At the r2SCAN level, Mg₂NNaZr₂ (space group P3̄m1) shows a shear modulus of 31 GPa and a Young's modulus of 78 GPa.

According to r2SCAN+rVV10, GaIn₃S₂Se₄ (space group I4₁/amd) has a formation energy of -0.68 eV/atom.

At the r2SCAN level, the (021) Hf₁₂O₂₃ surface (space group P1) shows a surface energy of 1.24 J/m2.

At the r2SCAN level, CoNi₃Si₈ (space group Pm3̄m) shows a surface energy of the lowest termination of the easiest face of 1.21 J/m², a work function of the lowest termination of the easiest face of 4.67 eV and a share of Si in the easiest face as seen from above of 72 %.

At the r2SCANh level, Hf₁₅MoO₄₈Ti₇W (space group Cmm2) shows a formation energy of -3.50 eV/atom.

According to HSE06 with spin-orbit coupling where it matters, at 300 K, Tl3AsO3 (space group R3m) has a density-of-states mass of the holes in HSE06 of 4.66 mₑ.

At the r2SCAN level, the (112) Hf₂Re₅WY surface (space group C222₁) shows a surface energy of 2.86 J/m2.

At the r2SCAN level, GeNb₁₈S₃₆Sc₅ (space group P312) shows a bulk modulus of 88 GPa.

At the r2SCAN level, the (111) AgCu₄Sc surface (space group F4̄3m) shows an adsorption energy of whole CH4 in r2SCAN of -0.06 eV.

According to r2SCAN+U, Mn₄O₇ (space group R3̄) has a calculated band gap of 2.01 eV.

At the r2SCAN level, CZr (space group P6₃/mmc) shows a formation energy of -0.90 eV/atom. In the lab, CZr (cubic, Fm-3m) shows a formation enthalpy of -197 kJ/mol.

According to r2SCAN, a neutral nitrogen vacancy defect in CoN₃NaSr₂ (space group P2₁/m) (nitrogen chemical potential at its upper limit) has a formation energy of 1.02 eV.

At the r2SCAN+rVV10 level, BiHNb₁₅Sb₁₀Ta₃Te₃₁ (space group Cm) (NSP calculation) shows a formation energy of -0.43 eV/atom.

At the r2SCAN+rVV10 level, Ba₃Se₅V (space group P6₃/mcm) shows a density of 5.74 g/cm³, an energy above competing phases of 14 meV/atom and a cohesive energy of 4.67 eV/atom.

According to PBEsol, Na2O2 (space group P-62m) has a net magnetic moment of 0.00 μB/atom.

At the DD-r2SCANH with spin-orbit coupling level, Al₂Li₂O₁₆TeW₃ (space group P2) shows a calculated band gap of 4.87 eV.